We ran optPBE-vdW on Al1 Nb2 W1 in No. 123 and found that its theoretical band gap is 0.0 eV.
When LiPd2 in Fd-3m is calculated with HSE06, the theoretical band gap is 0.0 eV.
We ran HSE06+D3(BJ) on Hf1 Pt1 S6 V1 in No. 149 and found that its theoretical band gap is 0.0 eV.
Experiment gives CdSiAs2 (I-42d) a band gap of 1.6 eV. We ran MS-B86bl on CdSiAs2 in Fdd2 and found that its theoretical band gap is 1.0 eV.
When In4 O8 Si1 in No. 12 (under an applied pressure of 8 GPa) is calculated with PBEsol, the theoretical band gap is 1.3 eV.
We ran HSEsol on CaRu2BPb2 in P4/mmm (on the lattice of CaRu2BGe2) and found that its theoretical band gap is 0.0 eV.
We ran HSE06 on ordered K₀.₅Na₀.₅Sr₀.₅Ca₀.₅I₃ in No. 146 and found that its theoretical band gap is 5.2 eV.
When In1 Ni2 Y2 in No. 71 is calculated with r2SCAN, the theoretical band gap is 0.0 eV.
As measured, Cr3Os (Pm-3n) has a band gap of 0 eV (A15, a metal, no gap). When A15 Cr₃Os is calculated with r2SCAN, the theoretical band gap is 0.0 eV.
We ran HSE06 on O6 Sb1 Y3 in No. 148 and found that its theoretical band gap is 3.1 eV.
When Ce1 Cu2 Sn2 in No. 139 is calculated with LDA, the theoretical band gap is 0.0 eV.
Measurements on Pt1 S1 (tetragonal, B17, P42/mmc) find an optical gap of 0.8 eV (polycrystal). We ran M06-SX on Pt1 S1 in No. 216 and found that its theoretical band gap is 0.0 eV.